NaCdPO4 (I-4), +3% biaxial strain in the (100) plane, other dimensions held by HSE -> computed minimum direct band gap 5.179 eV
Mg3HgS4 (Cmmm), +3.6% shear strain between [100] and [010] by r²SCAN -> computed band gap 0.6 eV
Y3CuZn3Si2 (P-62m) by GGA-PBEsol -> elastic modulus C33 169.4 GPa, elastic modulus C44 92.60 GPa, ν_VRH 0.228, longitudinal acoustic velocity (polycrystalline average) 5.500 km s⁻¹, isotropic aggregate VS 3.267 km s⁻¹, elastic Debye temperature θD 410.1 K
YFe2Ga2C (P4/mmm), -1.5% biaxial strain in the (001) plane by HSE -> computed band gap 0.0 eV
HfTaZnGa (I-4m2) by HSE -> computed band gap 0.0 eV
NaIrF6 (R-3) by r²SCAN+rVV10 -> E_form -2.1 eV/atom
Mn2Fe3 (Fmmm), at 6 GPa by HSE12s -> computed band gap 0.0 eV
Hg2Zn2STe3 (Pm) by mBJ -> directionally averaged hole effective mass (harmonic mean) 0.205 m_0
ordered AlP0.8Sb0.2 (I-4), biaxial ε∥ = -3%, (001) plane by GGA-PBEsol (remark: without LO-TO splitting) -> highest optical phonon frequency at Γ 445 cm⁻¹
ZrRuPdGa (F-43m) by HISS -> volume 16 Å^3/atom
Sn4S7O (P1) by MS1 -> average electron effective mass 0.40 m_0
chalcopyrite zinc tin arsenide, biaxial ε∥ = +1%, (001) plane by PET-MAD-S 1.6 (machine-learned potential) (remark: without LO-TO splitting) -> highest optical phonon frequency at Γ 231 cm⁻¹
In2Al5Sb4As3 (R3m), at 1 GPa by r²SCAN+D4 -> computed band gap 0.8 eV
HgZnSSe (R3m), biaxial ε∥ = -1%, (0001) plane by optPBE-vdW -> lowest zone-center optical phonon frequency (negative if imaginary) 16.59 cm⁻¹
cobalt monogermanide (CoGe) (Pnma) by r²SCAN (remark: without LO-TO splitting) -> highest optical phonon frequency at Γ 304 cm⁻¹
Al3BP3As (Pmm2) by r²SCAN -> longest B bond length in the first coordination shell 2.150 angstrom